First-principles data

rev-vdW-DF2 predicts that a neutral Nb vacancy (site 1 of 5) in TaNb$_7$AsP$_7$ [P2] (pure-element reservoirs, 32-atom supercell) (remark: doubtful: it includes the strain energy of another functional's geometry) has an E$_{form}$ of 4.51 eV.